First-principles data

Q: What does RPBE//rev-vdW-DF2 give for the reaction cyclo[C(CH2CH3)CH2CH2CHCH]* → EtCpH* + H* on Ir(111) (EtCpH: 1-ethylcyclopentadiene)?
A: The activation barrier from the adsorbed reactant is 0.40 eV.

Q: What does optB88-vdW//rev-vdW-DF2 give for the reaction TaI2* → TaI* + I* on N-terminated ε-TaN(10-11) (remark: the same calculation in rev-vdW-DF2 missed its lab check)?
A: The activation barrier from the adsorbed reactant is 0.05 eV.

Q: What does optB88-vdW//rev-vdW-DF2 give for the reaction PH3* → PH2* + H* on Al-terminated RuAl(100) (remark: the same calculation in rev-vdW-DF2 missed its lab check; further bonds break past the saddle)?
A: The activation barrier from the adsorbed reactant is 0.59 eV and the energy of the transition state relative to the gas-phase reactant is -0.03 eV.

Task: estimate the r2SCAN+rVV10//rev-vdW-DF2 result for the reaction AlH(CH3)Br* → AlHBr* + CH3* on Al-terminated Al3Ti(110) (remark: the same calculation in rev-vdW-DF2 missed its lab check; the saddle is mainly another motion than the bond's breaking).
Answer: activation barrier from the adsorbed reactant 0.50 eV and energy of the transition state relative to the gas-phase reactant -1.52 eV

Task: estimate the RPBE//rev-vdW-DF2 result for cyclo[C(CCH)CCHCHCH]_ads → cyclo[C(CC)CCHCHCH]_ads + H_ads at the Al/Co-terminated CoAl(110) surface.
Answer: activation barrier from the adsorbed reactant 1.13 eV

Task: estimate the optB88-vdW//rev-vdW-DF2 result for the reaction SiCl* → Cl* + Si* on Ni/Si-terminated NiSi(010) (axes b < a < c) (remark: the same calculation in rev-vdW-DF2 missed its lab check; the saddle is mainly another motion than the bond's breaking).
Answer: activation barrier from the adsorbed reactant 0.48 eV

Task: estimate the optB88-vdW//rev-vdW-DF2 result for the elementary step SiHF* → SiH* + F* at the Co/Si-terminated (100) surface of CoSi (remark: the same calculation in rev-vdW-DF2 missed its lab check).
Answer: activation barrier from the adsorbed reactant 0.53 eV

Task: estimate the RPBE//rev-vdW-DF2 result for ring cleavage of surface-bound cyclo[C(CH2CH3)(O)CCCHCHCH] to give the open-chain species CH3CH2C(O)CCCHCHCH* on Mo(321).
Answer: activation barrier from the adsorbed reactant 0.33 eV